First-principles data

Al2 Ga2 N3 Sb1 in Pm, no. 6 by DFT (PBEsol) => density of electronic states g(E) within roughly 0.4 eV on either side of the Fermi level 0.107 states/eV per atom
ordered Mg₀.₅Zn₀.₅Se in R3m, no. 160, substitutional aluminum on the zinc site, substituted fraction x = 1/7 by PBE+D3(BJ) (remark: doubtful: it includes the strain energy of another functional's geometry) => ΔE_sub 0.87 eV
ordered InP₀.₅As₀.₅ in I4̄2d, no. 122 by HSE06@PBE => calculated largest Eg near the Fermi energy 0.762 eV, calculated energy gap between occupied and unoccupied states 0.762 eV
ordered Hg₀.₅Zn₀.₅S in P3m1, no. 156, (112̄0) slab, 6.0 Å thin film by DFT (PBE) => E_vac − E_VBM 6.01 eV
Mo1 S2, substitutional antimony on the sulfur site in a sheet, doped with 7.14% antimony by DFT (PBEsol) => calculated largest Eg near the Fermi energy 1.559 eV, calculated energy gap between occupied and unoccupied states 0.000 eV
HfZrSe2Te2 in P2/m, Sb substituting for Te, 12.5% Sb by rev-vdW-DF2 => density of electronic states g(E) within roughly 0.4 eV on either side of the Fermi level 0.272 states/eV per atom
Bi3 Sb1 Se1 Te5 in Pm, no. 6, freestanding sheet, 2 layers thick by HSE06@PBE (remark: doubtful) => E_vac − E_VBM 4.97 eV
C1 N2 Zr3 in P3̄m1, no. 164 by PET-OMAD-S (machine-learned potential) => lowest q = 0 optical phonon frequency ν_opt (minus sign if imaginary) 137.3 cm-1
Hf2 S1 Se2 Te1 in P3m1, no. 156, neutral sulfur vacancy, pure-element reservoirs, 24-atom supercell by PET-MAD-S 1.6 (machine-learned potential) (remark: doubtful: it includes the strain energy of another functional's geometry) => energy of formation 4.49 eV
In1 N4 Sc1 Y2 in R3̄m, no. 166, (112̄0) slab, 5.1 Å thin film by DFT (PBE) => calculated lowest direct bandgap 0.334 eV
Al2 Cu1 S4 in R3m, no. 160 by MACE-MPA-0 (machine-learned potential) (remark: doubtful: it includes the strain energy of another functional's geometry) => enthalpy of formation -0.75 eV per atom
ordered In₀.₅Ga₀.₅Se in R3m, no. 160, freestanding sheet, 2 layers thick by hybrid DFT (HSE06) (remark: doubtful) => electron affinity 4.33 eV